First-principles data

| Crystal | Case | Functional | Remark | log₁₀(k_−1/s⁻¹), reverse step, per site with θ = 1 for each reacting adsorbate, T = 300 °C |
|---|---|---|---|---|
| chlorine-assisted abstraction NH<sub>3</sub>* + Cl* → NH<sub>2</sub>* + HCl* on Mo(110) precovered with 8.9 Cl per nm² | 1.12 nm² surface supercell | harmonic transition-state theory on r2SCAN+rVV10//rev-vdW-DF2 | the same calculation in rev-vdW-DF2 missed its lab check on clean surfaces' barriers; the barrier may be too high, as the path starts above the reactants' lowest state; the layer rearranges into a higher form than its reference, and a lower one may exist | 10.3 |